Computed values

- hexagonal Ca2Cu2Br (space group P63/mmc): r2SCAN+rVV10 volume per atom 24 Å³ per atom
- Pd16S7 (space group I-43m): a learned potential, quasi-harmonic to first order, on a structure that the potential relaxed and DFT didn't MLIP-predicted c-axis CTE at 300 K 10.2 ppm/K